DFT results

## ordered K0.25Na0.75B8P9 (P-4m2)
r2SCAN meta-GGA results
V/N: 12.8 Å3/atom

## Cu16Zn8Sn7AsPTe7Se24 (Cm)
HSEsol results
theoretical density: 5.79 g/cm³

## ZnAlSe2 (P-3m1), (0001) facet
r2SCAN+rVV10 results
valence band maximum below the vacuum level: 4.89 eV

## MnFeNi4Rh2 (I4/mmm)
r2SCAN meta-GGA results
highest magnetic moment on any atom: 3.60 Bohr magnetons
spontaneous magnetization: 1.34 T
absolute value of the spin polarization at EF: 21 %
E(lowest non-FM order) − E(FM): 76 meV per magnetic atom

## CsGaSb4Si2Se12 (Cc)
r2SCAN+rVV10 results
net spin moment: 0.00 μB/atom

## Gd16Bi2O27 (C2/m)
r2SCAN meta-GGA results
remark: the magnetic order is undecided
highest magnetic moment on any atom: 6.86 Bohr magnetons
spontaneous magnetization: 0.25 T
E(lowest non-FM order) − E(FM): -4 meV per magnetic atom

## Li4Sr2CaSi2N6 (C2/m)
r2SCAN meta-GGA results
bulk elastic modulus: 87 GPa

## P4S3I2 (Pnma), (021) surface
r2SCAN+rVV10 results
γ_surf: 0.19 J/m^2

## Lu2Te3 (Fddd)
r2SCAN+D4 results
net spin moment: 0.00 μB/atom

## ErPt3Ga2 (P63/mmc)
r2SCAN meta-GGA results
theoretical density: 14.66 g/cm³
energy above the convex hull of competing phases: -27 meV/atom
N(EF): 0.32 per eV per atom

## TiV2O7 (R-3)
r2SCAN+U results
heat of formation: -2.61 eV per atom

## Na2BaBi3TcO13 (P-3)
vdW-DF-cx results
heat of formation: -1.46 eV per atom

## LiCa2AsSe (P63/mmc), (11-20) facet
r2SCAN+rVV10 results
γ_surf: 0.91 J/m^2

## ordered Mg0.5Cd0.5BeTe2 (Pc)
r2SCAN meta-GGA results
theoretical density: 4.93 g/cm³
energy above the convex hull of competing phases: 30 meV/atom
cohesive energy Ec: 3.04 eV per atom

## LiMgZnBeScSe5 (Pm)
HSE06 hybrid DFT results
calculated min. direct gap: 2.19 eV

## BaEuWO5 (Pnma)
r2SCAN meta-GGA results
V/N: 14.2 Å3/atom

## Mg4W3TeO16 (P2)
r2SCAN meta-GGA results
bulk elastic modulus: 147 GPa

## RhZr24O47 (P1)
DFT (PBEsol) results
net spin moment: 0.01 μB/atom

## Nb2O5 (C2/m)
r2SCAN+rVV10 results
bulk elastic modulus: 66 GPa

## zinc blende Ge0.5Si0.5 (F-43m)
r2SCAN meta-GGA results
theoretical density: 3.92 g/cm³
energy above the convex hull of competing phases: 13 meV/atom
cohesive energy Ec: 4.26 eV per atom

## NaSrGaO3 (Pna21)
r2SCAN meta-GGA results
net spin moment: 0.00 μB/atom

## TlInP2 (I-42d)
r2SCAN+rVV10 results
net spin moment: 0.00 μB/atom

## Fe2Cr3O12 (R-3)
r2SCAN+U results
net spin moment: 0.00 μB/atom

## TmHO (Pnma)
r2SCAN meta-GGA results
hole self-trapping energy: 0.27 eV
separation between the STH level and the top of the valence band: 2.21 eV